1. BaZrO3 (perovskite, 8 f.u.) with Y-for-Zr substitution (×1) and interstitial H (×1), lowest-energy configuration found, zero stress, space group P1, pseudocubic axes with a ≤ b ≤ c: LDA (remark: not checked against measurements; includes local shifts around the defects) avg. Zr polar shift ∥ a 0.016 Å, average polar displacement of Zr along b 0.010 Å, mean Zr polar displacement along the c axis 0.000 Å